Ag₂MnWO₆ (silver manganese tungsten oxide) (R3) / PBE0-1/3 / largest spin moment on one atom: 3.043 μB / median energy of the optical transitions: 7.454 eV
ScPtCuSn intermetallic (F4̄3m) / OFR2 / density of states within about 0.2 eV of the Fermi level: 0.359 states/eV per atom / mean Fermi velocity: 5.407 10⁵ m/s